the Σ19 (331)[1-10] symmetric tilt grain boundary in rock-salt TiN by r2SCAN meta-GGA => shortest N-N distance 2.69 Å, shortest N-Ti distance 1.98 Å, shortest Ti-Ti distance 2.78 Å